DFT results

formula	space group	system	functional	surface energy γ [J/m²]
indium aluminum phosphide In3AlP4	Cm	(010) slab, d_slab = 10.3 Å	DFT (PBE)	0.64
Al2PAs(11-20) slab	R3m	d_slab = 17.7 Å	DFT (PBEsol)	0.89